Task: estimate the r2SCAN meta-GGA result for NiAs-type nickel bismuthide.
Answer: root-mean-square displacement of nickel along the c axis at 298 K 0.090 Å, Ni RMS displacement ⊥ c at 298 K 0.099 Å, root-mean-square displacement of bismuth along the c axis at 298 K 0.087 Å and Bi RMS displacement ⊥ c at 298 K 0.084 Å

Q: What does r²SCAN+U+rVV10 give for cesium hexachlorotungstate(V) [#15]?
A: The Cl rms displacement from equilibrium along a, ⟨u_a²⟩^(1/2), at 298 K is 0.164 Å, the rms vibrational amplitude of Cl in the b direction at 298 K is 0.165 Å and the root-mean-square displacement of chlorine along the c axis at 298 K is 0.165 Å.

Q: What does r2SCAN meta-GGA give for ZnTeO3 [Pbca]?
A: The Zn rms displacement from equilibrium along a, ⟨u_a²⟩^(1/2), at 298 K is 0.105 Å, the rms vibrational amplitude of Zn in the b direction at 298 K is 0.088 Å, the root-mean-square displacement of zinc along the c axis at 298 K is 0.107 Å, the Te rms displacement from equilibrium along a, ⟨u_a²⟩^(1/2), at 298 K is 0.085 Å, the rms vibrational amplitude of Te in the b direction at 298 K is 0.087 Å and the root-mean-square displacement of tellurium along the c axis at 298 K is 0.091 Å.

Task: estimate the r²SCAN+U result for brownmillerite-type Ca2GaMnO5 [#62].
Answer: Ga rms displacement from equilibrium along a, ⟨u_a²⟩^(1/2), at 298 K 0.072 Å, rms vibrational amplitude of Ga in the b direction at 298 K 0.068 Å, root-mean-square displacement of gallium along the c axis at 298 K 0.075 Å, O rms displacement from equilibrium along a, ⟨u_a²⟩^(1/2), at 298 K 0.093 Å, rms vibrational amplitude of O in the b direction at 298 K 0.092 Å and root-mean-square displacement of oxygen along the c axis at 298 K 0.087 Å

Task: estimate the r²SCAN+rVV10 result for Rb4In2S5 [P-1].
Answer: S rms displacement from equilibrium along a, ⟨u_a²⟩^(1/2), at 298 K 0.172 Å, rms vibrational amplitude of S in the b direction at 298 K 0.147 Å and root-mean-square displacement of sulfur along the c axis at 298 K 0.149 Å

Q: What does r²SCAN+rVV10 give for CsHoTe3Zn [#63]?
A: The Cs rms displacement from equilibrium along a, ⟨u_a²⟩^(1/2), at 298 K is 0.144 Å, the rms vibrational amplitude of Cs in the b direction at 298 K is 0.141 Å, the root-mean-square displacement of cesium along the c axis at 298 K is 0.183 Å, the Ho rms displacement from equilibrium along a, ⟨u_a²⟩^(1/2), at 298 K is 0.102 Å, the rms vibrational amplitude of Ho in the b direction at 298 K is 0.132 Å and the root-mean-square displacement of holmium along the c axis at 298 K is 0.104 Å.

Q: What does r2SCAN meta-GGA give for Ca4O9Ta2 [#14]?
A: The O rms displacement from equilibrium along a, ⟨u_a²⟩^(1/2), at 298 K is 0.088 Å, the rms vibrational amplitude of O in the b direction at 298 K is 0.084 Å and the root-mean-square displacement of oxygen along the c axis at 298 K is 0.089 Å.

Task: estimate the r²SCAN+U result for GdFeO3 [Pnma].
Answer: O rms displacement from equilibrium along a, ⟨u_a²⟩^(1/2), at 298 K 0.075 Å, rms vibrational amplitude of O in the b direction at 298 K 0.078 Å and root-mean-square displacement of oxygen along the c axis at 298 K 0.076 Å

Task: estimate the r2SCAN meta-GGA result for Sr2ZnPtO6 [R-3].
Answer: root-mean-square displacement of strontium along the c axis at 298 K 0.095 Å, Sr RMS displacement ⊥ c at 298 K 0.095 Å, root-mean-square displacement of zinc along the c axis at 298 K 0.077 Å, Zn RMS displacement ⊥ c at 298 K 0.077 Å, root-mean-square displacement of platinum along the c axis at 298 K 0.062 Å and Pt RMS displacement ⊥ c at 298 K 0.061 Å

Q: What does r2SCAN meta-GGA give for LaCuSe2 [P21/c]?
A: The La rms displacement from equilibrium along a, ⟨u_a²⟩^(1/2), at 298 K is 0.095 Å, the rms vibrational amplitude of La in the b direction at 298 K is 0.083 Å, the root-mean-square displacement of lanthanum along the c axis at 298 K is 0.092 Å, the Cu rms displacement from equilibrium along a, ⟨u_a²⟩^(1/2), at 298 K is 0.119 Å, the rms vibrational amplitude of Cu in the b direction at 298 K is 0.142 Å and the root-mean-square displacement of copper along the c axis at 298 K is 0.131 Å.

Q: What does r²SCAN+rVV10 give for NiTaTe5 [#63]?
A: The Te rms displacement from equilibrium along a, ⟨u_a²⟩^(1/2), at 298 K is 0.087 Å, the rms vibrational amplitude of Te in the b direction at 298 K is 0.103 Å and the root-mean-square displacement of tellurium along the c axis at 298 K is 0.096 Å.

Q: What does r²SCAN+rVV10 give for Br5Pb2Rb [#140]?
A: The root-mean-square displacement of rubidium along the c axis at 298 K is 0.153 Å, the Rb RMS displacement ⊥ c at 298 K is 0.168 Å, the root-mean-square displacement of lead along the c axis at 298 K is 0.176 Å, the Pb RMS displacement ⊥ c at 298 K is 0.143 Å, the root-mean-square displacement of bromine along the c axis at 298 K is 0.151 Å and the Br RMS displacement ⊥ c at 298 K is 0.143 Å.